[r²SCAN+rVV10] unpassivated Si(100) reconstructed into asymmetric dimers with p(2×2) periodicity, band of the N-C stretch of CH2 bonded to C and N (mixed with the N-C stretch of CH3 bonded to N; the higher in wavenumber of 2 such; 2 modes per cell) at the reacting site after the step Hf(NEtMe)4 → Hf(NEtMe)3* + NEtMe*, 1.2 nm² cell (remark: the product may have lower forms): proportion of the band due to the named motion = 45 %
[r²SCAN+rVV10] amorphous SiO2 surface model (OH coverage = 4.1 nm⁻²), band of the bend of OH bonded to Si (mixed with the Si-O stretch of OH bonded to Si; motion of the slab's own bonds; one mode per cell) at the reacting site after the step O-H* + O-Ru(EtCp)* → (O)2Ru* + EtCpH (earlier: Ru(EtCp)(dmpd) binds at O-H and loses dmpd as Hdmpd; dmpd = 2,4-dimethylpentadienyl), 1.5 nm² cell (remark: one small patch, and a learned potential made the glass; the product may have lower forms): proportion of the band due to the named motion = 51 %
[r²SCAN+rVV10] bare Ru(0001) surface, band of the wag of CH2 bonded to C and Ru (one mode per cell) at the reacting site after the step Pt(MeCp)Me3 → C9H15Pt* + H* (Pt(MeCp)Me3 dissociates at a C-H bond of the ring's methyl), 1.0 nm² cell (remark: the product may have lower forms): proportion of the band due to the named motion = 78 %
[r²SCAN+rVV10] H/Ge(111) at 1 ML coverage (one H atop each surface Ge), band of the torsion of CH3 bonded to N (mixed with the skeletal bend at Hf bonded to Ge and three N; Hf-N stretch of N bonded to two C and Hf; 5 modes per cell) at the reacting site after the step Ge-H* + Hf(NMe2)4 → Ge-Hf(NMe2)3* + HNMe2, 1.2 nm² cell (remark: the product may have lower forms): proportion of the band due to the named motion = 57 %
[r²SCAN+rVV10] uncovered amorphous InGaZnO4, band of the rock of CH3 bonded to Al (the lower in wavenumber of 2 such; one mode per cell) at the reacting site after the step AlMe2* → AlMe* + Me* (earlier: AlMe3 monomer dissociates at its bond to Me), 1.2 nm² cell (remark: one small patch, and a learned potential made the glass; the product may have lower forms): proportion of the band due to the named motion = 69 %
[r²SCAN+rVV10] β-Si3N4(0001) covered with NH2 (6.0 nm⁻²) and NH (6.0 nm⁻²), band of the symmetric Si-N stretch of NH bonded to two Si (mixed with the motion of the slab's own bonds; one mode per cell) at the reacting site after the step N-H* + SiCl4 → N-SiCl3* + HCl, 1.5 nm² cell (remark: the product may have lower forms; less sure, as it couples to atoms that were held): proportion of the band due to the named motion = 55 %